* Cr2 K2 Mn1 S6 (C2/m, #12), double counting: following, kelvin: 600: r2SCAN+DMFT at 600 K, paramagnetic band gap of the paramagnetic state from DMFT 1.6 eV, largest screened local moment along one axis from paramagnetic DMFT 3.17 μB, largest equal-time local moment along one axis in DMFT 3.38 μB